Simulation summary

Formula	Space group	System	Method	Remark	Calculated band gap Eg [eV]
SrSiAs₂	-	thin (110)-oriented layer, ca. 10 Å thick, in the ordered crystal's own setting, outermost As sites occupied by Sb	WC	-	1.04
BaFeCoP₂	I4̄m2	(100) surface, slab thickness = 3.7 Å	HSE12s	-	0.00
CaCdZnNAs	P2₁/m	-	HSE	doubtful: the cells may differ in a second way, such as a distortion that only some of them made, so their differences needn't come from the stated change	0.32
SrMg₂PtSi	I4mm	(100) surface, slab thickness = 6.6 Å	HSE	-	0.00
Ba₂SrWO₆	C2/m	-	HSE	-	4.35
SrMnSb₂	P4/nmm	(101) surface, slab thickness = 4.1 Å	LDA	not the ground state	0.00
Sc₂Pd₂Ge₃	Cmcm	-	GGA-PBEsol	-	0.00
stannite Cu₂HgGeTe₄	I4̄2m	-	HSE	-	0.36
Ni₂SnO₄	Fd3̄m	-	GGA-PBEsol	-	0.00
BaSr₃IrS₆	R3̄c	-	GGA-PBEsol	-	0.00
CsBH4	F-43m	-	HISS	-	7.49
Cu₂HgGeS₃Se	Cm	(010) surface, slab thickness = 3.9 Å	HISS	-	2.66
In3BAs2Sb2	Cm	(010) surface, 10.5 Å film	HISS+SOC	-	1.35
Ba₄La₄SbAs₃	Amm2	-	HSEsol	-	0.00
Cs₂Na₂MgCd₃Sb₄	Cm	-	GGA-PBEsol	doubtful: the gap is so narrow that the bands may be crossed or inverted	0.11
VPtB	Cmcm	(001) surface, slab thickness = 7.3 Å	HSE	-	0.00
Zr2TiGeO8	Cmmm	(010) surface, 10.0 Å film	r²SCAN	-	1.24
RhPt₄Al₅	P4/m	(101) surface, slab thickness = 11.3 Å	HISS	-	0.00
Ta3Al	-	(010) film, about 10 Å thick (on the ordered crystal's own axes), with Si for the outermost Al	r²SCAN	-	0.00
Ba3CaMg	Cmcm	(001) surface, 9.3 Å film	HSE	-	0.00
TaRu₃Al₂	P4/mmm	-	HISS+SOC	-	0.00
Pt₂ZnGe₂	P3̄m1	-	HSE	-	0.00
SrCuO₄	P1̄	(001) surface, slab thickness = 12.2 Å	LDA+U	-	0.00
MnAsSe₄	P1̄	-	HSE	-	0.00